Calculated properties

the reaction Ru(C2H5)Cp(CO)2* + O* → Ru(C2H5)Cp(CO)* + CO2* on Ru(0001) precovered with 5.0 O per nm², 1.59 nm² cell by rev-vdW-DF2 (remark: the barrier may be too low, as DFT didn't follow the whole path; DFT didn't follow the whole path) -> Ru-C distance in the transition state (breaking bond) 2.01 Å, C-O distance in the transition state (forming bond) 1.70 Å, magnitude of the transition state's imaginary frequency (rigid slab) 449 cm-1, net Bader charge on the adsorbate in the transition state -1.21 e, zero-point correction to the forward barrier -0.01 eV